Simulation summary

Formula  Symmetry  Case  Functional  Remark  Result
CaZnSi$_2$O$_6$ clinopyroxene  -  missing Ca atom  r2SCAN with HSE06 band edges  further charges may be stable  unpaired electrons (charge -1) 1; unpaired electrons (charge -2) 0.00
Al$_5$As$_3$S$_3$  Pmm2, orthorhombic  As antisite on the S site, Wyckoff position 2h (0.5, 0.34, 0.27)  HSE06  -  transition level above valence band (0/-1) 0.85 eV; transition level below conduction band (0/-1) 1.46 eV
monoclinic lutetium nickelate (001)  -  half a plane of O termination above Ni, from the bulk band edges  r2SCAN  -  ionization potential 5.60 eV
Gd$_4$MgRh (100)  F-43m, cubic  2 Rh termination above 2 Gd  r2SCAN  -  work function 3.26 eV